Calculations on Li diffusion within the Σ5 symmetric tilt grain boundary with (310) boundary plane and [001] tilt axis in fcc Rh with DFT-PBEsol (remark: the same calculation in r2SCAN missed its lab check; may depend on the cell's width) yield an E_m of the Li interstitial/interstitialcy along [001] of 1.70 eV and an E_m of the Li interstitial/interstitialcy along [1-30] of 1.28 eV.